DFT results

ThCr2Si2-type As$_{2}$BaPd$_{2}$ by r²SCAN → DOS at E$_{F}$ 0.415 states/eV per atom